compound & symmetry & theory & result \\
\hline
Na3AgZr2Se6 & C2/m, no. 12 & DFT-r2SCAN & energy above hull 18 meV/atom; cohesive energy 4.08 eV/atom; density 4.88 g/cm³ \\
CuAuIn2Te4 & I-42m & r2SCAN+rVV10 & states at Fermi level with spin-orbit coupling 0.00 per eV per atom \\
Ti4NbN4 & I4/m, no. 87 & DFT-r2SCAN & plasma frequency 3.69 eV; rms Fermi velocity 3.65 ×10⁵ m/s; resistivity times mean free path 14.6 ×10⁻¹⁶ Ω m²; lowest plasma frequency 2.77 eV; highest plasma frequency 4.07 eV; resistivity times mean free path along best axis 12.3 ×10⁻¹⁶ Ω m² \\
ScZr2Ge2 & P4/mbm & DFT-r2SCAN & mean interband ε2 from 800 to 2500 nm 30 \\
LaNb7O12 & P21/c, no. 14 & DFT-r2SCAN & electron mass (at 15° from [10−1]) 1.7 m_e; electron mass (along b) 4.0 m_e; electron mass (at 17° from [101]) 5.7 m_e \\
TlNiUS3 & Cmcm & DFT-r2SCAN & sizes of spin moments (with spin-orbit coupling, Ni) 0.65 μB; sizes of spin moments (with spin-orbit coupling, U) 1.56 μB; net spin moment (with spin-orbit coupling) 0.91 μB per formula unit \\
C6H13NO2 & P1, no. 1 & r2SCAN+rVV10 & electrons per atom (filled shells, N 2p) 3.9; band centre from the valence band top (filled shells, N 2p) -6.69 eV \\
Hf5In & P-62m, no. 189 & DFT-r2SCAN & nearest neighbours (Hf–Hf) 3.11 Å; nearest neighbours (Hf–In) 3.11 Å \\